First-principles data

Task: estimate the RPBE result for O diffusion along the coincidence interface of Ir(111) with Si-terminated 3C-SiC(111) (matched at 4:3 surface cells, rotated by 30°, SiC strained by 1.9% and 1.9%) (remark: the same calculation in r2SCAN missed its lab check; an idealized interface).
Answer: substitutional oxygen energy relative to the most stable oxygen state there 0.13 eV and relative energy of interstitial O, referenced to the most stable O state there 0.00 eV